Simulation summary

- GeHfO8Ti2 (Pmm2): MACE-MPA-0 (machine-learned potential) volume 12.2 Å^3/atom